## SnNiLa in P-62m, hexagonal
r²SCAN results
average net Bader charge per La atom: 1.31 e
average net Bader charge per Ni atom: -0.81 e
average net Bader charge per Sn atom: -0.50 e

## Na2KBN2 in I4/mmm, tetragonal
r²SCAN results
electron effective mass m*: 0.45 m_e